We ran DFT-PBEsol on Zr2GeSi3N8 (space group R3m) and found that its elastic constant C44 is 86.68 GPa, its highest zone-centre vibration of the computed cell is 910.0 cm⁻¹, its Poisson's ratio (Hill average) is 0.311, its longitudinal speed of sound in a polycrystal is 8.044 km/s, its transverse speed of sound in a polycrystal is 4.214 km/s and its elastic Debye temperature is 643.2 K.
When TaNbSe2Te2 (space group Cm) is calculated with PBE+D3(BJ), the lattice constant a is 13.19 Å, the lattice constant b is 3.491 Å, the lattice constant c is 6.098 Å, the density is 8.153 g/cm³, the mean distance to the nearest neighbour is 2.646 Å and the β of the conventional cell is 95.05 °.
When neutral Ti on the Ta site in TaNb$_2$TiC$_4$ (space group No. 10) (pure-element reservoirs, 32-atom supercell) is calculated with DFT-r2SCAN, the defect formation energy is -0.7 eV.
We ran MACE-MPA-0 (machine-learned potential) on AlIn$_2$Cu$_3$O$_6$ (space group No. 12) and found that its volume is 13 Å³/atom.
When a (10-10) film of Nb2C (about 8 Å thick, with W for the outermost Nb) is calculated with DFT (LDA), the work function is 4.0 eV.
We ran PET-OMAD-S (machine-learned potential) on the (010) surface plane of FeB-type ZrSi (5.7 Å thick) and found that its surface energy is 2.0 J/m2.
We ran DFT-PBEsol on the (010) surface of ZrTi2FeNi2 (space group P21/m) (6.2 Å film) (remark: doubtful) and found that its surface energy is 2.2 J/m2.
When GaBNP (space group No. 156) is calculated with DFT-PBE, the highest zone-centre vibration of the computed cell is 858.6 cm⁻¹.
We ran DFT-PBE on TaAsO$_5$ (space group No. 15) and found that its theoretical band gap is 3.0 eV.
When Sc4AlN5 (space group C2/m) is calculated with DFT-r2SCAN, the mean electron mass is 0.30 m_e.
When the (100) surface of YTaO4 (space group I-4m2) (4.0 Å film) is calculated with DFT-HSE06, the electron affinity is 2.2 eV.
We ran DFT-HSE06 on the (100) surface of GeSc2SeTe3 (space group Imm2) (14.5 Å film) and found that its electron affinity is 3.9 eV.
We ran DFT-r2SCAN on antifluorite K$_2$S and found that its theoretical band gap is 2.8 eV.
Measurements on the (110) surface of GaP (F-43m) find an electron affinity of 3.45 eV (single crystal, (110) face, cleaved surface, approximate preliminary value, photoemission). When the (110) surface plane of GaP (3.8 Å thick) is calculated with revPBE, the electron affinity is 3.5 eV.
When the (11$\bar{2}$0) surface plane of Zn$_5$S$_3$Se$_2$ (space group No. 160) (7.6 Å thick) is calculated with PET-MAD-S 1.6 (machine-learned potential), the surface energy is 0.4 J/m2.
When the (010) surface of Co9Cu (space group Amm2) (12.5 Å film) is calculated with DFT-PBE, the net moment is 1.5 μB/atom.